| Crystal | System | Functional | Remark | Result |
|---|---|---|---|---|
| a 5-atom Pd cluster on bare GaN(10-10) | lowest flat-lying form | r²SCAN+rVV10 | - | d_min(Pd-Pd) in the cluster 2.52 angstrom; shortest bond length to surface N 2.01 angstrom; net Bader charge of the cluster -0.14 e; cluster-projected net spin moment, Hirshfeld scheme 0.0 μB; cluster/support interaction energy with the isolated cluster kept at its adsorbed geometry (positive for attraction) 10.47 eV |
| Pd4/Cu(111) | lowest heaped or upright form | r²SCAN+rVV10 | - | d_min(Pd-Pd) in the cluster 2.61 angstrom; shortest bond length to surface Cu 2.46 angstrom; net Bader charge of the cluster -0.50 e; cluster-projected net spin moment, Hirshfeld scheme 0.0 μB; cluster/support interaction energy with the isolated cluster kept at its adsorbed geometry (positive for attraction) 6.80 eV |
| Pd_4 on NH-terminated TiN(111), NH filling every site of the next N layer | lowest heaped or upright form | r²SCAN+rVV10 | an idealized termination | d_min(Pd-Pd) in the cluster 2.51 angstrom; shortest bond length to surface H 2.14 angstrom; net Bader charge of the cluster 0.00 e; cluster-projected net spin moment, Hirshfeld scheme 1.7 μB; cluster/support interaction energy with the isolated cluster kept at its adsorbed geometry (positive for attraction) 2.18 eV |
| a 2-atom Pd cluster on Ru(0001), with a full layer of H in fcc hollows | lowest form found, including any reaction with the surface | r²SCAN+rVV10 | it reacts with the surface, and a lower structure may well be missing | d_min(Pd-Pd) in the cluster 2.68 angstrom; shortest bond length to surface H 1.73 angstrom; net Bader charge of the cluster 0.13 e; cluster-projected net spin moment, Hirshfeld scheme 0.0 μB; cluster/support interaction energy with the isolated cluster kept at its adsorbed geometry (positive for attraction) 6.12 eV |